Simulation summary

SOGGA run on Ti2TaNb3 (P-1), (010) face, 10.7 Å slab finished: WF = 3.69 eV